{"compound": "a-InGaZnO4 (low density, 5.24 g/cc)", "system": "O atom (bonded to 3 In and 1 Zn; 3.85 Å from the defect) at an O vacancy (charge 0; the missing O was bonded to 2 In, 1 Ga and 1 Zn; nearest metals Ga at 1.6 Å, Zn at 1.7 Å, In at 2.5 Å, In at 3.2 Å and Ga at 3.8 Å)", "method": "r²SCAN", "remark": "such values missed their lab check; a learned potential made the glass", "¹⁷O quadrupolar coupling constant C_Q [MHz]": 2.36, "asymmetry parameter of the nuclear quadrupole interaction": 0.37}